Simulation summary

## hexagonal MoHfS₂Te₂ (P-6m2)
r2SCAN+rVV10 results
mass density: 7.342 g/cm³
average nearest-neighbor distance ⟨d_NN⟩: 2.680 angstrom
a-axis lattice constant: 3.320 angstrom
c: 14.07 angstrom
average distance from the Hf site to its 6 nearest neighbors: 2.919 angstrom

## rhombohedral PdCo₄ (R-3m)
DFT (PBEsol) results
mass density: 9.941 g/cm³
average nearest-neighbor distance ⟨d_NN⟩: 2.441 angstrom
a-axis lattice constant: 2.542 angstrom
c: 30.63 angstrom
average distance from the Pd site to its 12 nearest neighbors: 2.589 angstrom

## hexagonal PbCoFe (P6₃/mmc)
r2SCAN meta-GGA results
mass density: 11.39 g/cm³
average nearest-neighbor distance ⟨d_NN⟩: 2.624 angstrom
a-axis lattice constant: 4.493 angstrom
c: 5.371 angstrom
average distance from the Pb site to its 11 nearest neighbors: 2.789 angstrom

## YScOS2 (P4/nmm)
DFT (PBEsol) results
mass density: 3.916 g/cm³
average nearest-neighbor distance ⟨d_NN⟩: 2.344 angstrom
a-axis lattice constant: 3.724 angstrom
c: 13.09 angstrom
average distance from the Y site to its 4 nearest neighbors: 2.196 angstrom

## monoclinic La₄PTe₂Se (P2/m)
r2SCAN meta-GGA results
mass density: 6.139 g/cm³
average nearest-neighbor distance ⟨d_NN⟩: 3.056 angstrom
a-axis lattice constant: 7.635 angstrom
cell parameter along the b axis: 4.400 angstrom
c: 7.833 angstrom
cell angle beta (conventional cell): 108.9 deg

## MnSe (P63/mmc)
DFT (PBEsol) results
remark: not the ground state
mass density: 6.424 g/cm³
average nearest-neighbor distance ⟨d_NN⟩: 2.590 angstrom
a-axis lattice constant: 3.759 angstrom
c: 5.658 angstrom
average distance from the Mn site to its 6 nearest neighbors: 2.590 angstrom
experimental value: MnSe (Fm-3m): density 5.55 g/cm³ (288 K)

## tetragonal Fe₂NpSi₂ (I4/mmm)
DFT (PBEsol) results
mass density: 9.491 g/cm³
average nearest-neighbor distance ⟨d_NN⟩: 2.401 angstrom
a-axis lattice constant: 3.907 angstrom
c: 9.283 angstrom
average distance from the Fe site to its 4 nearest neighbors: 2.247 angstrom
experimental value: a = 3.87 Å (ThCr2Si2 type)

## tetragonal Mg₃Be₂SSe₄ (I-4m2)
DFT (PBEsol) results
mass density: 3.405 g/cm³
average nearest-neighbor distance ⟨d_NN⟩: 2.381 angstrom
a-axis lattice constant: 3.858 angstrom
c: 28.76 angstrom
average distance from the Mg site to its 4 nearest neighbors: 2.530 angstrom

## Zn6STeSe4 (C2/m)
r2SCAN meta-GGA results
mass density: 6.233 g/cm³
average nearest-neighbor distance ⟨d_NN⟩: 2.566 angstrom
a-axis lattice constant: 6.547 angstrom
cell parameter along the b axis: 11.42 angstrom
c: 6.530 angstrom
cell angle beta (conventional cell): 108.8 deg

## monoclinic ordered TiV₃Si₀.₅Ge₁.₅ (C2)
DFT (PBEsol) results
mass density: 6.360 g/cm³
average nearest-neighbor distance ⟨d_NN⟩: 2.466 angstrom
a-axis lattice constant: 8.323 angstrom
cell parameter along the b axis: 8.098 angstrom
c: 5.015 angstrom
cell angle beta (conventional cell): 90.03 deg

## orthorhombic Sn₃GaNb₂ (Fdd2)
r2SCAN meta-GGA results
mass density: 7.768 g/cm³
average nearest-neighbor distance ⟨d_NN⟩: 2.837 angstrom
a-axis lattice constant: 5.667 angstrom
cell parameter along the b axis: 18.81 angstrom
c: 9.814 angstrom
average distance from the Ga site to its 15 nearest neighbors: 3.344 angstrom

## Fe3AlSn2 (P6/mmm)
DFT (PBEsol) results
mass density: 7.359 g/cm³
average nearest-neighbor distance ⟨d_NN⟩: 2.569 angstrom
a-axis lattice constant: 5.076 angstrom
c: 4.369 angstrom
average distance from the Al site to its 6 nearest neighbors: 2.538 angstrom

## tetragonal SbSO (I4/mmm)
r2SCAN meta-GGA results
mass density: 5.380 g/cm³
average nearest-neighbor distance ⟨d_NN⟩: 2.201 angstrom
a-axis lattice constant: 3.824 angstrom
c: 14.34 angstrom
average S-site bond length (first coordination sphere): 2.054 angstrom

## rhombohedral ordered Hg₀.₂₅Mg₀.₇₅S (R3m)
DFT (PBEsol) results
mass density: 3.585 g/cm³
average nearest-neighbor distance ⟨d_NN⟩: 2.458 angstrom
a-axis lattice constant: 4.046 angstrom
c: 39.37 angstrom
average distance from the Mg site to its 4 nearest neighbors: 2.455 angstrom

## tetragonal SnIrBa (P4/nmm)
r2SCAN meta-GGA results
mass density: 8.638 g/cm³
average nearest-neighbor distance ⟨d_NN⟩: 2.931 angstrom
a-axis lattice constant: 4.555 angstrom
c: 8.306 angstrom
average distance from the Sn site to its 4 nearest neighbors: 2.682 angstrom

## rhombohedral AuV (R-3m)
r2SCAN meta-GGA results
mass density: 13.34 g/cm³
average nearest-neighbor distance ⟨d_NN⟩: 2.784 angstrom
a-axis lattice constant: 2.784 angstrom
c: 13.79 angstrom
minimum distance from Au to any other atom: 2.784 angstrom

## trigonal Zn₅BeSe₂Te₄ (P3m1)
r2SCAN meta-GGA results
mass density: 5.420 g/cm³
average nearest-neighbor distance ⟨d_NN⟩: 2.514 angstrom
a-axis lattice constant: 4.159 angstrom
c: 20.54 angstrom
average distance from the Be site to its 4 nearest neighbors: 2.505 angstrom

## antiperovskite SnSr₃O (Pm-3m), (001) biaxial strain, ε = -3%
r2SCAN meta-GGA results
mass density: 5.050 g/cm³
average nearest-neighbor distance ⟨d_NN⟩: 2.730 angstrom
minimum first-shell distance around Sn: 3.534 angstrom
longest Sn bond length in the first coordination shell: 3.618 angstrom
out-of-plane strain ε_⊥ for the (001) orientation: 1.555 %
experimental value: unstrained SnSr3O (perovskite type, Pm-3m): density 4.78 g/cm³

## trigonal ordered Hf₀.₂Zr₀.₈SeTe (P3m1)
r2SCAN+rVV10 results
mass density: 6.155 g/cm³
average nearest-neighbor distance ⟨d_NN⟩: 2.773 angstrom
a-axis lattice constant: 3.887 angstrom
c: 32.50 angstrom
average distance from the Zr site to its 6 nearest neighbors: 2.779 angstrom

## rhombohedral PdBaCl₆ (R-3m)
r2SCAN+D3(BJ) results
mass density: 3.776 g/cm³
average nearest-neighbor distance ⟨d_NN⟩: 2.436 angstrom
c: 7.978 angstrom
average distance from the Ba site to its 6 nearest neighbors: 3.213 angstrom

## tetragonal Hf₄CO (I4₁md)
r2SCAN meta-GGA results
mass density: 13.04 g/cm³
average nearest-neighbor distance ⟨d_NN⟩: 2.234 angstrom
a-axis lattice constant: 7.588 angstrom
c: 6.564 angstrom
average distance from the O site to its 6 nearest neighbors: 2.256 angstrom

## tetragonal AgV₇ (I4/mmm)
r2SCAN meta-GGA results
mass density: 7.024 g/cm³
average nearest-neighbor distance ⟨d_NN⟩: 2.556 angstrom
a-axis lattice constant: 4.245 angstrom
c: 12.19 angstrom
average distance from the Ag site to its 8 nearest neighbors: 2.670 angstrom

## orthorhombic FeMoTi (Imma)
DFT (PBEsol) results
mass density: 7.830 g/cm³
average nearest-neighbor distance ⟨d_NN⟩: 2.554 angstrom
a-axis lattice constant: 5.006 angstrom
cell parameter along the b axis: 5.052 angstrom
c: 6.697 angstrom
average distance from the Ti site to its 16 nearest neighbors: 2.924 angstrom

## cubic TiSc₃O (Pm-3m)
r2SCAN meta-GGA results
remark: not the ground state
mass density: 3.690 g/cm³
average nearest-neighbor distance ⟨d_NN⟩: 2.421 angstrom
a-axis lattice constant: 4.472 angstrom
average distance from the Ti site to its 12 nearest neighbors: 3.162 angstrom